* InGaZnO4 in the amorphous state, O atom (neighbours Ga at 1.87 Å (which has 4 O), Ga at 1.93 Å (5 O), In at 2.09 Å (5 O); 2.91 Å from the defect) at an O vacancy holding one H (charge +1; as H on metal; the missing O was bonded to 2 In and 1 Ga; nearest metals Ga at 1.8 Å, In at 2.2 Å, In at 3.0 Å, Ga at 3.7 Å and Ga at 3.7 Å): HSE06 ΔSCF on r2SCAN geometries (remark: not checked against measurements; a learned potential made the glass; without the cell's charged background, about 0.2 eV higher per unit of positive charge) O 1s core-level shift (CLS) from the mean O binding energy in the pristine film 0.15 eV